First-principles data

IrAl3 (P63/mmc), Pd substituting for Ir, 25% Pd; PBEsol+SOC; density of electronic states g(E) within roughly 0.4 eV on either side of the Fermi level 0.267 states/eV per atom
BaRh6Si4 (P-6m2), Ga substituting for Si (9-fold site), 1 in 12; DFT (r2SCAN); density of electronic states g(E) within roughly 0.4 eV on either side of the Fermi level 0.367 states/eV per atom
Pt₃SSe₂Te₃ (Cm), neutral Vac_Se center (site 2 of 2), cell size N_atoms = 27; r²SCAN+rVV10; density of electronic states g(E) within roughly 0.4 eV on either side of the Fermi level 0.315 states/eV per atom
Ti4SnC2Se (P-6m2); HISS; density of electronic states g(E) within roughly 0.4 eV on either side of the Fermi level 0.327 states/eV per atom
AlFeMnW (F-43m); BEEF-vdW; density of electronic states g(E) within roughly 0.4 eV on either side of the Fermi level 0.425 states/eV per atom
B2 IrAl (Pm-3m), Mo substituting for Ir, 12.5% Mo; HSE12s; density of electronic states g(E) within roughly 0.4 eV on either side of the Fermi level 0.319 states/eV per atom
Hf2MoSi2 (P4/mbm); OFR2; density of electronic states g(E) within roughly 0.4 eV on either side of the Fermi level 0.349 states/eV per atom
Ga₂InPd₈ (Immm); r²SCAN+SOC; density of electronic states g(E) within roughly 0.4 eV on either side of the Fermi level 0.376 states/eV per atom
Ge₂Ni₄Si₂Zr₃ (C2/m), neutral Ni_Ge center, cell size N_atoms = 33; hybrid DFT (HSE06); density of electronic states g(E) within roughly 0.4 eV on either side of the Fermi level 0.349 states/eV per atom
IrO₅Y (C2/c), S_O center (site 1 of 3), substitution level 1/20; DFT (LDA); density of electronic states g(E) within roughly 0.4 eV on either side of the Fermi level 0.626 states/eV per atom
Ga₁₂Mn (Im-3), Cu_Mn center, substitution level 1/4; DFT (r2SCAN); density of electronic states g(E) within roughly 0.4 eV on either side of the Fermi level 0.357 states/eV per atom; degree of spin polarisation around E_F -12.64 %
CdCs₂F₆K (C2/m), neutral Cdᵢ center, cell size N_atoms = 30; DFT (LDA); density of electronic states g(E) within roughly 0.4 eV on either side of the Fermi level 0.382 states/eV per atom
Pt₄Se₅Te₅Ti (P3m1), neutral Tiᵢ center, cell size N_atoms = 45; DFT (LDA); density of electronic states g(E) within roughly 0.4 eV on either side of the Fermi level 0.482 states/eV per atom; net spin magnetic moment per cell 0.001 Bohr magnetons; largest atomic spin magnetic moment 0.002 Bohr magnetons
MoS₃SeV, I_S center (site 2 of 3) in a sheet, x_I = 16.7%; DFT (r2SCAN); density of electronic states g(E) within roughly 0.4 eV on either side of the Fermi level 0.367 states/eV per atom
Hg₂Rh (P4/mmm); DFT (r2SCAN); density of electronic states g(E) within roughly 0.4 eV on either side of the Fermi level 0.382 states/eV per atom
Al₂CoPd₄Pt₂ (Cm); SOGGA; density of electronic states g(E) within roughly 0.4 eV on either side of the Fermi level 0.788 states/eV per atom; degree of spin polarisation around E_F -50.49 %; largest atomic spin magnetic moment 1.786 Bohr magnetons